{"compound": "H₂O* dissociation to OH* + H* over Si-precovered, Si-terminated CoSi₂(111) (16.1 adatoms/nm²)", "system": "in-plane cell area 1.12 nm²", "method": "optB88-vdW//rev-vdW-DF2", "remark": "not checked against measurements", "surface reaction energy ΔE, each adsorbate in its own cell [eV]": -1.34}